DFT results

[r2SCAN] cubic Gd1 Sb1 (Fm-3m): electronic density of states near the Fermi level (within about 0.4 eV) = 0.107 states/eV per atom, spin polarization P close to the Fermi level = 23.63 %, maximum local spin moment = 7.041 μB